compound	symmetry	system	method	remark	result
intermetallic TiCo	Cmcm	(001) face, film thickness 7.9 Å	vdW-DF3-opt1	-	vacuum work function 4.51 eV
intermetallic Ti₃Mo₂Zn	P4/mmm	(101) face, film thickness 9.0 Å	DFT-r2SCAN	-	average nearest-neighbor distance 2.586 Å; z_max − z_min of the slab's atomic positions 7.562 Å; shortest nearest-neighbor distance 2.460 Å
CaCrMoO₆ (calcium chromium molybdenum oxide)	Cm	-	r2SCAN+SOC	-	DOS within ~0.4 eV of E_F 0.245 states/eV per atom; maximum atom-resolved spin moment 1.658 Bohr magnetons; maximum absolute local orbital moment 0.012 Bohr magnetons
LaPtAlSi₂ (lanthanum platinum aluminum silicide)	I4mm	-	DFT-r2SCAN	-	unit-cell edge length a 4.379 Å; lattice parameter c 9.943 Å
TiNbSi (titanium niobium silicide)	P6̄2m	(101̄0) face, film thickness 11.7 Å	r2SCAN+D3(BJ)	-	vacuum work function 4.11 eV
Ba₂YHfO₆ (barium yttrium hafnium oxide)	Fm3̄m	substitutional Mo on the Hf site (Mo(Hf)), site fraction 1/4	DFT-r2SCAN	-	unit-cell edge length a 8.538 Å; average nearest-neighbor distance at the 6-coordinate dopant site 1.934 Å; change in cell volume per atom -1.933 %
intermetallic Zr₂PtGa₂	P4/mbm	(100) face, film thickness 13.0 Å	DFT-PBEsol	-	E_surf 2.07 J/m^2
Ag₂TlAlS₄ (silver thallium aluminum sulfide)	I4̄	-	MACE-MPA-0+D3(BJ) (machine-learned potential)	-	incompressibility 57 GPa
intermetallic Y₂ScGa₆	P6/mmm	(101̄0) face, film thickness 19.0 Å	HISS	-	vacuum work function 4.31 eV
intermetallic RuIr₂Co₂	R3̄m	(101̄1) face, film thickness 9.1 Å	r2SCAN+rVV10	-	DOS within ~0.2 eV of E_F 1.110 states/eV per atom; spin polarization ratio near the Fermi energy -17.11 %; maximum atom-resolved spin moment 2.177 Bohr magnetons
intermetallic Pd₆CuGa	P4/mmm	neutral Ga on the Cu site (Ga(Cu)), supercell of 32 atoms	HISS	-	DOS within ~0.4 eV of E_F 0.572 states/eV per atom
Mg₃Cd₃Zn₂Se₈ (magnesium cadmium zinc selenide)	P4̄	neutral Cd vacancy (V(Cd)) (site 2 of 2), supercell of 32 atoms	DFT-PBEsol	doubtful: the moment doesn't fit the electron count, so bands are partly filled on this k-mesh	calculated largest spacing between adjacent energy levels near the Fermi level 1.319 eV; calculated E_LUMO − E_HOMO 0.000 eV
MoTlOI₄	C2	2D sheet, 2L	DFT (LDA)	not the ground state	vacuum work function 5.41 eV
SrHf3As4	P63/mmc	neutral As vacancy (next to 3 Hf and 3 Sr), 48-atom cell	DFT-r2SCAN	-	DOS within ~0.4 eV of E_F 0.354 states/eV per atom
CaCo₂Si₂ (calcium cobalt silicide)	I4/mmm	(100) face, film thickness 5.8 Å	HSEsol	doubtful: it includes the strain energy of another functional's geometry	E_surf 2.20 J/m^2
HfTi2N	Cmmm	-	DFT-HSE06	doubtful: it includes the strain energy of another functional's geometry	formation energy -1.09 eV per atom
CsLi2BiBr6	R-3	-	DFT-HSE06	-	average volume per atom 37.6 Å³/atom
intermetallic YZrCu₂Ga₂	P6̄m2	(112̄0) face, film thickness 8.5 Å	optB88-vdW	doubtful: it includes the strain energy of another functional's geometry	E_surf 1.81 J/m^2
Tl₃SbAs₂Te₆	C2/m	-	DFT-r2SCAN	-	Θ_D (elastic) 176.4 K
LaBiO₂Te	I4mm	neutral La vacancy (V(La)), 25-site supercell, all Δμ = 0 relative to the elemental phases	DFT-PBEsol	doubtful: the cell, or its vacuum, may be too small for this result	energy of formation 8.80 eV
Ca₄Al₃Si (calcium aluminum silicide)	Pmm2	neutral Al on the Si site (Al(Si)), supercell of 32 atoms	DFT-PBEsol	-	DOS within ~0.4 eV of E_F 0.624 states/eV per atom
Pt₃Se₄Te₂	R3	-	DFT-r2SCAN	-	DOS within ~0.4 eV of E_F 0.290 states/eV per atom
Sb₅Se₈	F4̄3m	substitutional Te on the Se site (Te(Se)) (3-fold site), site fraction 1/32	optB86b-vdW	doubtful: the cells may differ in a second way, such as a distortion that only some of them made, so their differences needn't come from the stated change	DOS within ~0.4 eV of E_F 0.239 states/eV per atom
intermetallic La₂Ir	P3̄m1	(101̄0) face, film thickness 14.6 Å	DFT-r2SCAN	-	calculated energy gap 0.00 eV
FrTl₃I₄ (francium thallium iodide)	Cmmm	substitutional Mg on the Tl site (Mg(Tl)) (site 1 of 2), site fraction 1/12	DFT-HSE06	doubtful: this method may have relaxed the cell to another structure than the given one	calculated largest spacing between adjacent energy levels near the Fermi level 3.159 eV
WMo₂Se₃Te₃	Cm	-	HSE06+D3	-	mean interlayer distance 6.917 Å
intermetallic Ba₃SrPt₃	R3̄	-	rev-vdW-DF2	doubtful: it includes the strain energy of another functional's geometry	formation energy -0.72 eV per atom
Zr₃CoPtNiAl₃	P3	neutral interstitial O (Oᵢ), supercell of 27 atoms	DFT-PBEsol	-	DOS within ~0.4 eV of E_F 0.514 states/eV per atom
Cu₂ZnO₄ (copper zinc oxide)	I4₁/amd	-	PBE0	not the ground state	maximum atom-resolved spin moment 1.109 Bohr magnetons
Tl₂TiFCl₄	P4/mmm	substitutional S on the Cl site (S(Cl)), site fraction 1/16	DFT-HSE06	-	unit-cell edge length a 7.588 Å; lattice parameter c 3.955 Å; average distance from the impurity site to its closest neighbour 2.147 Å; change in cell volume per atom -0.531 %
Cs₂AgAs (cesium silver arsenide)	Cmcm	-	MS-PBEl	-	reciprocal of the direction-averaged inverse hole effective mass 1.376 m_e
Lu₄Zr₃O₁₂ (lutetium zirconium oxide)	P1̄	neutral Zr vacancy (V(Zr)) (site 1 of 2), supercell of 38 atoms	DFT-r2SCAN	-	calculated E_LUMO − E_HOMO 0.635 eV